DFT results

ZrO2-MgO glass (31 mol% MgO, balance ZrO2) was studied in r2SCAN+rVV10 (remark: a learned potential made the glass), where its mass per unit volume equals 4.97 g cm⁻³.
SiO2-CaO-TiO2-B2O3 glass (16.9 mol% CaO, 15.9 mol% TiO2 and 5.8 mol% B2O3, balance SiO2) was studied in r2SCAN+rVV10 (remark: a learned potential made the glass; the cells have voids), where its mass per unit volume equals 2.51 g cm⁻³.
amorphous La90Al10 oxide was studied in r2SCAN+rVV10 (remark: a learned potential made the glass), where its mass per unit volume equals 5.97 g cm⁻³.
Ta2O5-Nb2O5-ZrO2-Y2O3 glass (31.1 mol% Ta2O5, 24.6 mol% Nb2O5 and 8.2 mol% Y2O3, balance ZrO2) was studied in r2SCAN+rVV10 (remark: a learned potential made the glass), where its mass per unit volume equals 5.94 g cm⁻³.